Simulation summary

Q: What does GGA-PBEsol give for CrB-type nickel monoboride (remark: doubtful: it includes the strain energy of another functional's geometry)?
A: The formation enthalpy is -0.30 eV per atom.
Experimentally, it has a formation enthalpy of -46.4 kJ/mol (orthorhombic, 298 K).

Q: What does r2SCAN meta-GGA give for a (110)-oriented surface of chalcopyrite cadmium tin arsenide (I-42d) (6.5 Å thick film)?
A: The ionization energy is 5.20 eV.

Task: estimate the revPBE result for the (11-20) surface of MgZnO2 (P3m1) (8.2 Å film) (remark: doubtful: it includes the strain energy of another functional's geometry).
Answer: surface energy σ 1.19 J/m2

Task: estimate the GGA-PBEsol result for a (001) film of LaC2 (about 13 Å thick, with I for the outermost C).
Answer: DOS within ~0.2 eV of EF 0.317 states/eV per atom